r2SCAN meta-GGA gives C40 NbSi₂ (space group P6₄22, no. 181) (elements: metals) a formation energy E_f of the most favorable swap defect between two different elements of 4.74 eV.
r2SCAN meta-GGA predicts that ZrMoN₂ (space group P6₃/mmc, no. 194) (elements: metals) has a formation energy E_f of the most favorable swap defect between two different elements of -1.56 eV.
r2SCAN+rVV10 predicts that CdGeSbP (space group Cc, no. 9) has a formation energy E_f of the most favorable swap defect between two different elements of 0.87 eV.
r2SCAN meta-GGA gives AgCuCdSiS₄ (space group I4̄, no. 82) a formation energy E_f of the most favorable swap defect between two different elements of 0.17 eV.
r2SCAN meta-GGA predicts that CsCdAuS2 (space group Cmme) has a formation energy E_f of the most favorable swap defect between two different elements of 1.09 eV.
r2SCAN meta-GGA predicts that Ca2Mg2P3 (space group C2/m) (elements: metals) has a formation energy E_f of the most favorable swap defect between two different elements of 1.72 eV.
r2SCAN+rVV10 gives CuHg2GaSe4 (space group I-4) (elements: metals) a formation energy E_f of the most favorable swap defect between two different elements of 0.21 eV.
r2SCAN+U predicts that inverse spinel NiFe₂O₄ (space group Imma, no. 74) has a formation energy E_f of the most favorable swap defect between two different elements of 0.07 eV.
r2SCAN+rVV10 predicts that OsSbTe (space group P21/c) has a formation energy E_f of the most favorable swap defect between two different elements of 0.06 eV.
r2SCAN meta-GGA predicts that FeCo3Ge (space group Cmcm) has a formation energy E_f of the most favorable swap defect between two different elements of 0.46 eV.
r2SCAN meta-GGA predicts that ReAl6 (space group Cmcm) has a formation energy E_f of the most favorable swap defect between two different elements of 1.88 eV.
r2SCAN meta-GGA gives FePd₆Au (space group Fm3̄m, no. 225) (elements: metals) a formation energy E_f of the most favorable swap defect between two different elements of -0.85 eV.